{"compound": "Ta3NbS8", "space_group": "C2/m", "system": "P substituting for S (site 3 of 4), 12.5% P", "method": "PBE+SOC", "near-Fermi-level density of states (DOS, window half-width ≈ 0.4 eV) [states/eV per atom]": 0.437}
{"compound": "CuAu-type NaBi", "system": "(110) surface plane, 4.8 Å thick", "method": "GGA-PBEsol", "WF [eV]": 2.90}
{"compound": "InGa5P6", "space_group": "P1", "system": "neutral P vacancy (site 3 of 6), 24-atom cell, from the pure elements", "method": "rSCAN", "remark": "doubtful: it includes the strain energy of another functional's geometry", "ΔE_f [eV]": 3.57}
{"compound": "ordered Ta₀.₅Nb₁.₅PN", "space_group": "#6", "method": "GGA-PBEsol", "near-Fermi-level density of states (DOS, window half-width ≈ 0.4 eV) [states/eV per atom]": 0.407}
{"compound": "InAl3N4", "space_group": "Cm", "system": "neutral N vacancy (site 1 of 4), 32-atom cell", "method": "GGA-PBEsol", "average nearest-neighbor outward relaxation at the defect site [Å]": -0.057, "largest displacement magnitude among host-lattice atoms [Å]": 0.260}
{"compound": "PtSSe", "system": "free-standing 2D crystal", "method": "HSE06 hybrid DFT", "remark": "doubtful", "electron affinity [eV]": 4.63}
{"compound": "TiTaCo₈Cu₂", "space_group": "#160", "method": "GGA-PBEsol", "unit cell dimension a [Å]": 4.599, "c-axis lattice parameter [Å]": 22.55}
{"compound": "CdSnP2", "space_group": "R3m", "system": "(11-20) surface, 8.5 Å film", "method": "PBEsol+D3(BJ)", "remark": "doubtful: it includes the strain energy of another functional's geometry", "surface energy per unit area [J/m2]": 0.76}